r²SCAN run on Ca2Pt2Ga3Sn(001) surface (Cm, No. 8), terminated by a half-occupied layer of Ga, with Pt beneath finished: electron work function = 3.71 eV
r²SCAN run on FeCoB(001) surface (Fmmm, No. 69), terminated by 2 Fe, with Co beneath finished: electron work function = 4.48 eV
r²SCAN run on CaMnIrGe2(101) surface (I-4m2, No. 119), Ca-terminated, with Ir beneath finished: electron work function = 2.51 eV
r²SCAN run on half-Heusler MgPtSb(110) surface (F-43m, No. 216), MgPtSb-terminated, with MgPtSb beneath finished: electron work function = 4.41 eV
r²SCAN run on Er5Au2Bi(101) surface (I4/mcm, No. 140), terminated by a half-occupied layer of Er, with Au beneath finished: electron work function = 3.15 eV
r²SCAN run on Dy2Pd2In (P4/mbm), (110) surface, ending in half a plane of In over Dy finished: electron work function = 3.85 eV
r²SCAN run on IrAu4Zn5(100) surface (P4/mmm, No. 123), terminated by Au (out of IrAu4), with 5 Zn beneath finished: electron work function = 4.19 eV
r²SCAN run on Y8SiSe4S3(10-11) surface (R-3m, No. 166), terminated by a half-occupied layer of Y, with 2 Y and SiSe2S beneath finished: electron work function = 3.17 eV
r²SCAN run on ordered TiGe0.25Si1.75(110) surface (P-1, No. 2), terminated by Ge (out of TiGe), with Ti (out of TiGe) and Si beneath finished: electron work function = 4.53 eV
r²SCAN run on Rh3PtGe4(001) surface (Pm, No. 6), Ge-terminated, with Rh, Rh, Ge, Ge and Pt beneath finished: electron work function = 4.50 eV
r²SCAN run on Ca3Pt4Si4(011) surface (Immm, No. 71), terminated by a half-occupied layer of Ca, with Ca and Pt beneath finished: electron work function = 2.76 eV
r²SCAN run on ZrRh3B (Pm-3m), (111) surface, ending in half a plane of B over ZrRh3 finished: electron work function = 4.96 eV
r²SCAN run on AlZr4N3(10-11) surface (P6_3/mmc, No. 194), Al-terminated, with Zr, Zr, N, ZrN, Al (out of AlZr), N, Zr (out of AlZr), Zr, Zr (out of ZrN), Zr, N, N, N and ZrN beneath finished: electron work function = 3.15 eV
r²SCAN run on Fe7Co(011) surface (Immm, No. 71), terminated by a half-occupied layer of Fe, with Fe and Co beneath finished: electron work function = 4.38 eV
r²SCAN run on rhombohedral trinickel diselenide(11-20) surface (R32, No. 155), Ni-terminated, with 2 Ni beneath finished: electron work function = 4.38 eV
r²SCAN run on La2Ir3Sb4 (Pnma), (101) surface, ending in La over LaSb, half a plane of Ir and Sb finished: electron work function = 3.02 eV